DFT results

Q: What does HSE06 hybrid DFT give for an O atom (bonded to 1 S at 1.54 Å, 1 Al at 1.87 Å and 1 In at 2.43 Å; bonded to the added S; at the interface) at an O vacancy with added S (charge +6; 0.9 Å into the amorphous InGaZnO4 from the interface) in a stack of a-Al₂O₃-coated a-InGaZnO₄ (remark: one small model of the interface; includes a wider rearrangement of the stack; an unsure alignment; atoms move off their sites)?
A: The intrinsic-atomic-orbital (IAO) charge of O (ground state) is -0.81 e.

Task: estimate the HSE06 hybrid DFT result for an O atom (bonded to 2 Si at 1.62 to 1.63 Å with an angle of 146°; 4.3 Å from the defect's centre; 3.6 Å into the amorphous SiO2 from the interface) at an O vacancy (charge +2; 6.2 Å into the amorphous SiO2 from the interface) in a stack of monoclinic HfO2(001) on amorphous SiO2 (remark: one small model of the interface; includes a wider rearrangement of the stack; atoms move off their sites).
Answer: intrinsic-atomic-orbital (IAO) charge of O (ground state) -0.92 e